r2SCAN+rVV10 predicts that La3BiN in Cmcm has a cell volume per atom of 29 Å³/atom.

r2SCAN predicts that LiZnSiPN<sub>4</sub> in I-4 has a heat of formation of -1.0 eV atom⁻¹.

r2SCAN gives Na<sub>2</sub>SrGeSb<sub>2</sub>(PO<sub>4</sub>)<sub>6</sub> in C2/c a net magnetic moment μ of 0.0 μB per atom.

r2SCAN predicts that NiPt<sub>6</sub>Zn<sub>2</sub> in Amm2 has a rigidity modulus of 76 GPa and a Young modulus of 205 GPa.

r2SCAN+rVV10 gives Ge<sub>2</sub>P<sub>2</sub>S<sub>6</sub> in R-3 a crystallographic density D<sub>x</sub> of 3.00 g/cm3, an energy relative to competing phases of 62 meV/atom and an E<sub>coh</sub> of 3.61 eV atom⁻¹.

r2SCAN predicts that BiAlSiO<sub>5</sub> in P2<sub>1</sub>/c has a cell volume per atom of 12 Å³/atom.

r2SCAN gives TlBa4InTa2O12 in P4/m a net magnetic moment μ of 0.0 μB per atom.

r2SCAN predicts that La<sub>2</sub>GaAlO<sub>6</sub> in R-3 has a theoretical energy band gap of 4.8 eV.

r2SCAN predicts that SrCaBN2Cl in R3m has a bulk modulus B<sub>0</sub> of 55 GPa.

r2SCAN with the RPA's correction predicts that a neutral vacant O site in Zr<sub>4</sub>As<sub>2</sub>O<sub>13</sub> in C2 has a V_O formation energy (RPA-corrected) of 2.05 eV.

r2SCAN+U predicts that Al<sub>3</sub>TaMo<sub>4</sub>O<sub>20</sub> in P-1 has a theoretical energy band gap of 1.5 eV.

r2SCAN predicts that Lu2Ru2Sn in C2/c has a bulk modulus B<sub>0</sub> of 115 GPa.